Formula	System	Theory	Remark	in-plane IR intensity per cell (x + y) [km/mol]
hydroxylated α-cristobalite SiO$_{2}$(101) (single silanols, 4.9 OH/nm²)	band of the symmetric Si-C stretch of CH3 bonded to Si (mixed with the Si-O stretch of O bonded to C and Si; motion of the slab's own bonds; one mode per cell) at the reacting site after the step O-H* + SiMe3(OMe) → O-SiMe2(OMe)* + CH4, supercell cross-section 1.6 nm²	DFT-PBEsol	not checked against measurements; the product may have lower forms; less sure, as it couples to atoms that were held; rough, from few k-points	19